Q: What does rev-vdW-DF2//r²SCAN+rVV10 give for WF6 adsorbed on a-SiO2 (4.1 OH/nm²) (1.45 nm² surface unit cell) (remark: not checked against measurements; one patch of a glass that a learned potential made; the slab has a lower form)?
A: The adsorption energy of the intact molecule, negative when bound is -0.43 eV.